Simulation summary

Ga2Te5 in I4/m / PBEsol+D3(BJ)-ATM / enthalpy of formation: -0.2 eV atom⁻¹
MgZn₃Te₄ in Pm / PBEsol / enthalpy of formation: -0.5 eV atom⁻¹
Pb₅SSe₂Te₂ in I4mm / r²SCAN / enthalpy of formation: -0.6 eV atom⁻¹
InGa5AlAs7 in R3m / r²SCAN / enthalpy of formation: -0.5 eV atom⁻¹
Sn3Si2C3 in Fmm2 / PBEsol / enthalpy of formation: 0.6 eV atom⁻¹
Pb₇Se₅Te₂ in R3̄m / optB88-vdW (remark: doubtful: it includes the strain energy of another functional's geometry) / enthalpy of formation: -0.6 eV atom⁻¹
VPd₂Au in P4/mmm / HSE06 / enthalpy of formation: -0.2 eV atom⁻¹
SrAlSi₂ in P3̄m1 / SG4 / enthalpy of formation: -0.3 eV atom⁻¹
BeZnGe2As4 in I-42m / MS0 (remark: doubtful: it includes the strain energy of another functional's geometry) / enthalpy of formation: -0.2 eV atom⁻¹
Pb₃S₂BrCl in Cm / AM05 (remark: doubtful: it includes the strain energy of another functional's geometry) / enthalpy of formation: -0.7 eV atom⁻¹
SrYZn₂Ga₂ in P3̄m1 / PET-OMat-S (machine-learned potential) / enthalpy of formation: -0.5 eV atom⁻¹
RbVOBr₃Cl in P1 / PBEsol / enthalpy of formation: -1.5 eV atom⁻¹